Simulation summary

Q: What does a model fitted to full electron-phonon transport (PBEsol, on bands fitted to HSE06's, with spin-orbit coupling) give for B1 ClTl (carriers: electrons)?
A: The best power factor with electrons, as a mean over directions, by a model fitted to full matrix elements is 5.6 μW/(cm K²).